{"compound": "reaction Al(CH3)2Cl* → Al(CH3)2* + Cl* on Al-terminated θ-CuAl2(001) precovered with 2.2 Me-amd per nm²", "system": "1.83 nm² cell, Me-amd: N,N'-dimethylacetamidinate", "method": "optB88-vdW//rev-vdW-DF2", "remark": "the same calculation in rev-vdW-DF2 missed its lab check on clean surfaces' barriers; the layer rearranges into a lower form than its reference; the layer has a lower arrangement that the search missed; counts from the reactant's rearranged layer; the top may be too high, as its layer is in a higher form than the reactant's", "energy barrier for the surface reaction from the adsorbed initial state [eV]": 0.46}
{"compound": "the reaction Hf(N(CH3)2)3Cp(NH)* → Hf(N(CH3)2)3(Cp)* + NH* on Hf/N-terminated HfN(100)", "method": "rev-vdW-DF2", "remark": "this method missed its lab check; a much lower path may exist", "energy barrier for the surface reaction from the adsorbed initial state [eV]": 3.20}
{"compound": "dissociation of Ru(cyclo[C(CHCH3)CHCHCHCHCH])(CHD)* into Ru(CHD)* and cyclo[C(CHCH3)CHCHCHCHCH]* on the Ru(0001) surface", "system": "chd: 1,3-cyclohexadiene", "method": "rev-vdW-DF2", "remark": "this method missed its lab check; an adsorbate's ring lies on the surface, and has nearly left its metal; the barrier may be too low, as DFT didn't follow the whole path", "energy barrier for the surface reaction from the adsorbed initial state [eV]": 0.38}
{"compound": "reaction Rh(acac)(CO)2* → Rh(CO)2* + acac* on Rh(211) precovered with 7.3 CO per nm²", "system": "1.78 nm² cell, acac: acetylacetonate", "method": "rev-vdW-DF2", "remark": "this method missed its lab check on clean surfaces' barriers", "energy barrier for the surface reaction from the adsorbed initial state [eV]": 0.69, "saddle-point energy with respect to the gaseous reactant [eV]": -1.67}
{"compound": "the reaction AlH3(N(CH3)3)* → AlH3* + N(CH3)3* on Al-terminated RuAl(100) precovered with 2.5 Me-amd per nm²", "system": "1.61 nm² cell, Me-amd: N,N'-dimethylacetamidinate", "method": "r2SCAN+rVV10//rev-vdW-DF2", "remark": "the same calculation in rev-vdW-DF2 missed its lab check on clean surfaces' barriers; only an estimate, as no saddle converged", "energy barrier for the surface reaction from the adsorbed initial state [eV]": 0.65}
{"compound": "reaction NiCp(NO)* → Ni(Cp)* + NO* on Al/Ni-terminated NiAl(110) precovered with 10.7 H per nm²", "system": "slab cell with a surface area of 0.94 nm²", "method": "optB88-vdW//rev-vdW-DF2", "remark": "the same calculation in rev-vdW-DF2 missed its lab check on clean surfaces' barriers; the layer rearranges into a higher form than its reference, and a lower one may exist; the barrier may be too high, as the path starts above the reactants' lowest state", "energy barrier for the surface reaction from the adsorbed initial state [eV]": 0.95}
{"compound": "reaction Ir(EtCp)(cod)* → Ir(EtCp)* + cod* on Ir(111) precovered with 3.7 NH per nm²", "system": "1.61 nm² cell, cod: 1,5-cyclooctadiene", "method": "RPBE//rev-vdW-DF2", "remark": "the layer has a lower arrangement that the search missed; the search may have missed a lower arrangement of the layer; only an estimate, as no saddle converged; DFT didn't follow the whole path; the reactant is unbound in this method, so this means little", "energy barrier for the surface reaction from the adsorbed initial state [eV]": 3.26}
{"compound": "CH3CH2I* dissociation to CH3CHI* and H* on the Mo(110) surface with 2.3 preadsorbed EtCp ligands per nm²", "system": "slab cell with a surface area of 1.75 nm²", "method": "rev-vdW-DF2", "remark": "this method missed its lab check on clean surfaces' barriers; a reactant or product has no intact minimum; further bonds break past the saddle", "energy barrier for the surface reaction from the adsorbed initial state [eV]": 1.04}